DFT results

HSE06 ΔSCF on r²SCAN+rVV10 geometries predicts that a Xe atom (no bond to the surface) of reacted XeF2 (split into Xe (with no bond to the surface) and 2 × F (on Si)) on Si(111) surface with each outermost Si atom capped by one Cl atom (coverage 0.87 × 10¹⁴ cm⁻²) (remark: not checked against measurements; other products may be lower) has a core-level Xe 3d5/2 binding-energy shift (relative to Xe bonded to 2 F in gaseous XeF2) of -4.75 eV.